First-principles data

OH-functionalized Si(111) surface with one group bonded to each top-layer Si, band of the bend of OH bonded to Si (mixed with the Si-O stretch of OH bonded to Si; motion of the slab's own bonds; 5 modes per cell) at the reacting site after the step O-H* + HfCl4 → O-HfCl3* + HCl, computational cell 1.2 nm² in area by r²SCAN+rVV10 (remark: an idealized termination; the product may have lower forms) → harmonic wavenumber (intensity-weighted mean) 908 cm-1
(0001) face of beta-Si3N4 carrying 6.0 NH2 sites and 6.0 NH sites per nm², band of the symmetric N-H stretch of NH2 bonded to Si (one mode per cell) at the reacting site before the step N-HfCl3* + N2H4 → N-HfCl2(NHNH2)* + HCl (earlier: HfCl4 binds at N-H and loses Cl as HCl), computational cell 1.5 nm² in area by r²SCAN+rVV10 (remark: such values missed their lab check in r2SCAN+rVV10) → harmonic wavenumber 3549 cm-1, anharmonic wavenumber (Morse estimate) 3392 cm-1, harmonic wavenumber with D in place of H 2568 cm-1
zinc-blende indium phosphide, Si(In), charge +1, Td symmetry, local vibrational mode: the highest of 2 found about its light atoms, 3-fold degenerate by RPBE at r²SCAN's lattice (remark: further local modes may be missing) → harmonic wavenumber (64-site cell, one k-point) 416 cm-1
InGaZnO4 (amorphous, surface OH: 6.9 nm⁻²), band of the antisymmetric Si-O stretch of O bonded to C and Si (mixed with the O-C stretch of CH2 bonded to C and O; skeletal bend at Si bonded to four O; one mode per cell) at the reacting site after the step O-H* + Si(OEt)4 → O-Si(OEt)3* + EtOH, computational cell 1.2 nm² in area by r²SCAN+rVV10 (remark: such values missed their lab check in r2SCAN+rVV10; one small patch, and a learned potential made the glass; the product may have lower forms) → harmonic wavenumber 784 cm-1
zinc-blende gallium arsenide, (O(As)–B(Ga)) defect complex, charge +1, Cs symmetry, local vibrational mode: the highest of 4, mainly a stretch of O-B by r2SCAN (remark: the structure may be metastable in r2SCAN) → harmonic wavenumber 1291 cm-1, harmonic wavenumber (64-site cell, one k-point) 1301 cm-1, harmonic wavenumber (¹⁸O in place of ¹⁶O at the defect's O) 1263 cm-1, harmonic wavenumber (¹⁰B in place of ¹¹B at the defect's B) 1330 cm-1
hexagonal La2O3 [P-3m1], Si on La's site next to interstitial H, charge -2, C1 symmetry, local vibrational mode: the 2nd highest of 5 by HSE06 at r²SCAN's lattice (remark: the structure may be metastable in r2SCAN) → harmonic wavenumber 906 cm-1
clean Mo(110), band of the symmetric C-H stretch of CH3 bonded to O (one mode per cell) at the reacting site before the step OMe* → H2C=O* + H* (earlier: OMe is adsorbed alone), computational cell 1.1 nm² in area by rev-vdW-DF2 (remark: such values missed their lab check in r2SCAN+rVV10) → harmonic wavenumber 2925 cm-1
wurtzite gallium nitride [P63mc], (N(i)–Al(Ga)) defect complex, charge +2, C1 symmetry, local vibrational mode: the 4th highest of 8, in a phonon gap by r2SCAN (remark: its lab check passed, but had no case like this) → harmonic wavenumber 520 cm-1, harmonic wavenumber (¹⁵N in place of ¹⁴N at the defect's N) 519 cm-1, harmonic wavenumber (¹⁵N in place of ¹⁴N at a nearby N) 515 cm-1
clean Ge(100)-p(2×2) with buckled dimers, band of the skeletal bend at N bonded to two C, Ge and Hf (mixed with the skeletal bend at Ge bonded to three Ge and N; skeletal bend at CH2 bonded to C and N; the 3rd highest in wavenumber of 3 such; one mode per cell) at the reacting site after the step Hf(NEtMe)4 → Hf(NEtMe)3* + NEtMe*, computational cell 1.3 nm² in area by rev-vdW-DF2 (remark: the product may have lower forms) → harmonic wavenumber 381 cm-1
hydroxyl-terminated α-Al2O3(0001) (15.3 μ-OH/nm²), band of the symmetric Mo-O stretch of O bonded to two Al and Mo (mixed with the skeletal bend at Al bonded to six O; bend of OH bonded to two Al; one mode per cell) at the reacting site before the step O-H* + (O)2MoF4* → (O)3MoF3* + HF (earlier: MoF6 binds at O-H and loses F as HF, then the grafted group loses F as HF to another O-H), computational cell 1.4 nm² in area by rev-vdW-DF2 (remark: such values missed their lab check in r2SCAN+rVV10) → harmonic wavenumber 797 cm-1
SiO2 (amorphous, surface OH: 4.1 nm⁻²), band of the O-H stretch of hydrogen-bonded OH bonded to Si (one mode per cell) at the reacting site after the step O-H* + SiMe3Cl → O-SiMe2Cl* + CH4, computational cell 1.5 nm² in area by PBEsol (remark: such values missed their lab check in r2SCAN+rVV10; one small patch, and a learned potential made the glass; the product may have lower forms) → harmonic wavenumber 3356 cm-1
hydroxylated m-HfO2(-111) with 2.3 terminal and 2.3 bridging OH groups per nm², band of the bend of OH bonded to Hf (one mode per cell) at the reacting site before the step O-H* + Si2Cl6 → O-Si(SiCl3)Cl2* + HCl (SiCl3 = trichlorosilyl), computational cell 1.3 nm² in area by r²SCAN+rVV10 (remark: such values missed their lab check in r2SCAN+rVV10) → harmonic wavenumber 693 cm-1